Computed values

Compound; Space group; Theory; Result
Ti₃IrN; Imma, orthorhombic; DFT-PBEsol; "theoretical density 8.74 g cm⁻³; E_compound − E_competing phases -12 meV atom⁻¹; DOS at EF 0.43 per eV per atom"
AcRh₂Ga₂; P4/nmm, tetragonal; DFT-r2SCAN; "theoretical density 9.68 g cm⁻³; E_compound − E_competing phases 13 meV atom⁻¹; cohesive energy (E_coh) 4.87 eV per atom; DOS at EF 0.43 per eV per atom"
Sc3AlO; Pm-3m; r2SCAN+rVV10; "theoretical density 3.56 g cm⁻³; E_compound − E_competing phases -44 meV atom⁻¹; cohesive energy (E_coh) 5.44 eV per atom; DOS at EF 0.63 per eV per atom"
Na₈Tl₇Ni₈SbF₄₈; P3, trigonal; DFT-HSE06; "theoretical density 5.02 g cm⁻³; E_compound − E_competing phases 49 meV atom⁻¹"
MgRuB; Pnma, orthorhombic; DFT-r2SCAN; "theoretical density 6.27 g cm⁻³; E_compound − E_competing phases 125 meV atom⁻¹; cohesive energy (E_coh) 4.90 eV per atom; DOS at EF 0.39 per eV per atom"
Ta₃Si₂; P4/mbm, tetragonal; DFT-r2SCAN; "theoretical density 12.74 g cm⁻³; E_compound − E_competing phases 44 meV atom⁻¹; cohesive energy (E_coh) 7.25 eV per atom; DOS at EF 0.57 per eV per atom"
Zr₄Zn₃; P6/mmm, hexagonal; DFT-r2SCAN; "theoretical density 7.07 g cm⁻³; E_compound − E_competing phases 19 meV atom⁻¹; cohesive energy (E_coh) 4.14 eV per atom; DOS at EF 0.87 per eV per atom"
Ca₂Ir₂O₇; Fd3̄m, cubic; DFT-r2SCAN; "theoretical density 7.24 g cm⁻³; E_compound − E_competing phases -13 meV atom⁻¹; cohesive energy (E_coh) 5.28 eV per atom; DOS at EF 0.44 per eV per atom"